Simulation summary

- MoFe$_{3}$Zn$_{2}$O$_{8}$ (R-3m): r2SCAN+U atomic volume 11.1 Å³ per atom
- UON (P4$_{2}$/mmc): HSE06 calculated energy band gap 1.65 eV
- CaFeO3 (P21/m), double counting: following, kelvin: 600: PBEsol+DMFT at 600 K, paramagnetic DMFT band gap in the paramagnetic phase 0.5 eV, max. long-lived local moment m$_{z}$ (DMFT, PM phase) 3.8 Bohr magnetons, largest equal-time local moment along one axis in DMFT 3.95 Bohr magnetons
- AlLiSeBr$_{2}$ (Cc): a fit to the RPA's screening (on r2SCAN's bands) inverse screening length μ 1.16 Å⁻¹
- WGaLuO$_{6}$ (P312): HSE06 atomic volume 11.9 Å³ per atom
- Cu$_{3}$IrH$_{6}$ (P-31c): HSE06 calculated direct gap E$_{g}$^dir 2.38 eV
- V$_{2}$MnF$_{6}$ (P4$_{2}$/mnm): PBE magnetic moment per atom 0.11 μ_B/atom
- ScCuSi (P-62m): r2SCAN incompressibility 120 GPa